DFT results

Formula	System	Method	Remark	Voronoi spin population of the atom [electrons]
Si-I	carbon–fluorine defect pair (C_i–F_i), charge 0, spin 1/2, about Cs symmetry, nucleus: Si with 1 C at 1.87 Å and 3 Si at 2.32 to 2.47 Å, 1.87 Å from the atom with the most spin	r²SCAN on HSE06 geometries	sensitive to the k-mesh	0.006